LiCr4Co3O12 (space group Im-3) by PBE+U → net magnetization 0.20 μB per atom
WTi2VO8 (space group C222, no. 21), under uniaxial strain of +3.6% in the [010] direction, other dimensions fixed by DFT (PBEsol) → net magnetization 0.22 μB per atom
antiperovskite Gd3AlC, +1% (001) biaxial strain by revPBE → net magnetization 4.27 μB per atom
In2MnGeTe5 (space group P3m1) by DFT-LDA → net magnetization 0.46 μB per atom
MnV (space group P-6m2, no. 187) by DFT (PBE) → net magnetization 0.70 μB per atom
Ni2AuAg (space group C2/m, no. 12), AFM, alternating (100) planes by r2SCAN+rVV10 → net magnetization 0.00 μB per atom
ReHfTe4 (space group P3m1, no. 156) by r2SCAN+rVV10 → net magnetization 0.30 μB per atom
Ru4Co (space group R-3m, no. 166), -1.2% (0001) biaxial strain by DFT (PBE) → net magnetization 0.28 μB per atom
MnSO4 (space group Cmcm), spins ferromagnetic by DFT (PBEsol) → net magnetization 0.83 μB per atom
SrBiFeMnO6 (space group R3, no. 146), ε_[0001] = -1.5%, uniaxial by DFT (PBE) → net magnetization 0.80 μB per atom
Sr2AlFeO6 (space group P4/mmm, no. 123) by DFT (PBEsol) → net magnetization 0.33 μB per atom
Fe2PBr (space group R-3m) by DFT (r2SCAN) → net magnetization 0.51 μB per atom